Calculated properties

Formula	Case	Theory	Remark	Average bond length at the Ti sites [angstrom]	Shortest nearest-neighbour bond length at Ti sites [angstrom]	Ti-site ECoN	Maximum displacement of titanium atoms from their ideal sites [angstrom]	Maximum displacement of oxygen atoms from their ideal sites [angstrom]
rutile polymorph of TiO2	(001) thin film commensurately strained to WO2, film space group I-4	r²SCAN+rVV10	not checked against measurements	1.919	1.831	4.8	0.27	0.10